TM gives monoclinic FrAgF5 (C2/m) (remark: doubtful: the k-points may have missed a band edge, or a crossing of bands) a mean density of states in a window of roughly ±0.4 eV centred on E_F of 0.075 states/eV per atom.